Computed values

When Hf4NbGe4 (space group Pnma) (element: Ge) is calculated with PBEsol, harmonic, the lowest optical phonon at Γ (negative if imaginary) by PBEsol is 53 cm⁻¹, the highest phonon at Γ without the LO shift by PBEsol is 288 cm⁻¹, the lowest phonon among the waves that double the cell (negative if imaginary) by PBEsol is 31 cm⁻¹, the most imaginary phonon (negative, or 0 if there is none) by PBEsol is 0 cm⁻¹, the top of the phonon spectrum by PBEsol is 289 cm⁻¹ and the mean phonon frequency by PBEsol is 163 cm⁻¹.

When cubic Zn3BeTe4 (zinc beryllium telluride) (space group P-43m) (element: Te) is calculated with PBEsol, harmonic, the lowest optical phonon at Γ (negative if imaginary) by PBEsol is 55 cm⁻¹, the highest phonon at Γ without the LO shift by PBEsol is 427 cm⁻¹, the lowest phonon among the waves that double the cell (negative if imaginary) by PBEsol is 44 cm⁻¹, the most imaginary phonon (negative, or 0 if there is none) by PBEsol is 0 cm⁻¹, the top of the phonon spectrum by PBEsol is 435 cm⁻¹ and the mean phonon frequency by PBEsol is 162 cm⁻¹.

When tetragonal SrCu2As2 (strontium copper arsenide) (space group I4/mmm) (element: Sr) is calculated with PBEsol, harmonic, the lowest optical phonon at Γ (negative if imaginary) by PBEsol is -45 cm⁻¹, the highest phonon at Γ without the LO shift by PBEsol is 197 cm⁻¹, the lowest phonon among the waves that double the cell (negative if imaginary) by PBEsol is -25 cm⁻¹, the most imaginary phonon (negative, or 0 if there is none) by PBEsol is -45 cm⁻¹ and the top of the phonon spectrum by PBEsol is 205 cm⁻¹.

When cubic Pa3Ge (protactinium germanide) (space group Pm-3m) (at: R) is calculated with PBEsol, harmonic, the lowest optical phonon at Γ (negative if imaginary) by PBEsol is 102 cm⁻¹, the highest phonon at Γ without the LO shift by PBEsol is 176 cm⁻¹, the lowest phonon among the waves that double the cell (negative if imaginary) by PBEsol is -18 cm⁻¹, the most imaginary phonon (negative, or 0 if there is none) by PBEsol is -18 cm⁻¹, the top of the phonon spectrum by PBEsol is 179 cm⁻¹ and the lowest phonon at R (negative if imaginary) by PBEsol is -18 cm⁻¹.

When tetragonal Sc2MoO6 (scandium molybdenum oxide) (space group P42/mnm) is calculated with PBEsol, harmonic, the lowest optical phonon at Γ (negative if imaginary) by PBEsol is 52 cm⁻¹, the highest phonon at Γ without the LO shift by PBEsol is 817 cm⁻¹, the lowest phonon among the waves that double the cell (negative if imaginary) by PBEsol is 30 cm⁻¹, the most imaginary phonon (negative, or 0 if there is none) by PBEsol is 0 cm⁻¹, the top of the phonon spectrum by PBEsol is 817 cm⁻¹ and the mean phonon frequency by PBEsol is 364 cm⁻¹.

When natisite-type Li2TiSiO5 is calculated with PBEsol, harmonic, the lowest optical phonon at Γ (negative if imaginary) by PBEsol is -36 cm⁻¹, the highest phonon at Γ without the LO shift by PBEsol is 984 cm⁻¹, the lowest phonon among the waves that double the cell (negative if imaginary) by PBEsol is -91 cm⁻¹, the most imaginary phonon (negative, or 0 if there is none) by PBEsol is -91 cm⁻¹ and the top of the phonon spectrum by PBEsol is 1027 cm⁻¹.

We ran PBEsol, harmonic on Au3Cd5 (space group I4/mcm) (element: Au) and found that its lowest optical phonon at Γ (negative if imaginary) by PBEsol is 24 cm⁻¹, its highest phonon at Γ without the LO shift by PBEsol is 227 cm⁻¹, its lowest phonon among the waves that double the cell (negative if imaginary) by PBEsol is 15 cm⁻¹, its most imaginary phonon (negative, or 0 if there is none) by PBEsol is 0 cm⁻¹, its top of the phonon spectrum by PBEsol is 227 cm⁻¹ and its mean phonon frequency by PBEsol is 91 cm⁻¹.

When Sc2Au (space group Pnma) (element: Au) is calculated with PBEsol, harmonic, the lowest optical phonon at Γ (negative if imaginary) by PBEsol is 60 cm⁻¹, the highest phonon at Γ without the LO shift by PBEsol is 254 cm⁻¹, the lowest phonon among the waves that double the cell (negative if imaginary) by PBEsol is 33 cm⁻¹, the most imaginary phonon (negative, or 0 if there is none) by PBEsol is 0 cm⁻¹, the top of the phonon spectrum by PBEsol is 257 cm⁻¹ and the mean phonon frequency by PBEsol is 152 cm⁻¹.